formula	symmetry	case	method	cell volume per atom [Å^3/atom]
tetragonal Co2AgAl	P4/mmm, no. 123	-	MACE-MPA-0 (machine-learned potential)	13.2
hexagonal TaTi	P-6m2, no. 187	superlattice with a 3 + 3 repeat	vdW-DF3-opt1	17.5
rhombohedral TiSeHBr	R3m, no. 160	-	PET-OMAD-S+D3(BJ) (machine-learned potential)	15.4
chalcopyrite CuBSe2	I-42d, no. 122	-	DFT-HSE06	17.0